We ran r2SCAN on Li₃AuS₂ (Ibam, #72) and found that its computed bandgap energy is 2.39 eV.
We ran r2SCAN on copper(II) pyrovanadate (Cu₂V₂O₇) (P1̄, #2) (600 K) and found that its lattice thermal conductivity (kL) is 1.8 W/(m K), its κL (isotopically pure) is 1.8 W/(m K), its lattice thermal conductivity κL for 100 nm grains is 1.6 W/(m K), its thermal diffusivity of the lattice is 0.58 mm²/s, its CV is 3.10 MJ/(m³ K) and its heat-capacity-weighted anharmonic linewidth (% of frequency) is 7.0.
When NaCl-type gallium(II) telluride is calculated with r2SCAN, the first moment of the normalized gallium partial phonon density of states is 95 1/cm and the first moment of the normalized tellurium partial phonon density of states is 88 1/cm.
We ran r2SCAN+rVV10 on K3BAs2 (C2/c) (at 300 K) and found that its 50% thermal conductivity accumulation frequency at 100 nm grain size is 34 1/cm and its 90% thermal conductivity accumulation frequency at 100 nm grain size is 87 1/cm.
When the O 1s core level of HfO2 (Pca21) is calculated with HSE06, the VBM-referenced binding energy (BE) is 526.60 eV.
We ran r2SCAN on vanadium aluminum carbide (V₂AlC) (R3m, #160) and found that its temperature coefficient of resistance (TCR) at 300 K is 0.46 % per K, its ρ(77 K) is 1.1 uOhm cm, its 300 K resistivity of a 8 nm line along the most conductive of the three axes is 21 uOhm cm, its electronic mean free path λ at T = 300 K weighted by contribution to the current is 6.8 nm, its τ_Drude (300 K) is 15 fs and its electronic contribution to the thermal conductivity at 300 K (Wiedemann–Franz law) is 39 W/(m K).
We ran HSE06 on NiGeSe₃ (C2/m, #12) and found that its clamped-ion dielectric permittivity ε(∞) is 7.94, its index of refraction is 2.82, its birefringence Δn is 0.503, its electronic zero-frequency reflectivity R(0) is 0.227 and its αe is 19.4 Å³ per formula unit.
We ran r2SCAN on terbium(III) selenide (Tb₂Se₃) (Pnma, #62) and found that its mean polar LO phonon energy is 25 meV.